DFT results

Compound  Symmetry  Theory  Crystallographic density Dx [g/cc]  E_compound − E_competing phases [meV atom⁻¹]
KCeF4  I41/amd  r²SCAN+U  4.23  28